Ag2In2GeO6 [C2/m] by hybrid DFT (HSE06) -> calculated largest spacing between adjacent energy levels near the Fermi level 1.941 eV, calculated energy of the lowest unoccupied state relative to the highest occupied state 1.941 eV
HfPd3, (0001) film, thickness ≈ 12 Å by DFT (PBEsol) -> unit-cell edge length a 5.585 Å, average nearest-neighbor distance 2.716 Å, thickness d from the bottommost to the topmost atom 9.145 Å
ordered Sc2Cd0.5Zn0.5O4 [F-43m], neutral O_i defect, 28-atom supercell, referenced to the pure elements by vdW-DF2 -> ΔEf 1.16 eV
BaCu2Si [C2/m] by DFT (PBEsol) -> bulk modulus K 64 GPa
CeCu2Si2 [I4/mmm] by MS-PBEl -> density of electronic states g(E) within roughly 0.2 eV on either side of the Fermi level 1.066 states/eV per atom
Cu2Sb-type MnAlGe [P4/nmm] by DFT (r2SCAN) -> unit-cell edge length a 3.858 Å, lattice constant c 5.976 Å; vs experiment: a = 3.91, c = 5.943 Å (tetragonal, X-ray diffraction)
Y2IrPdC [P4/mmm] by DFT (r2SCAN) -> unit-cell edge length a 4.979 Å, lattice constant c 3.807 Å
HfTiCu [P4/nmm], (100) surface, thickness t = 7.6 Å by hybrid DFT (HSE06) -> calculated band gap 0.00 eV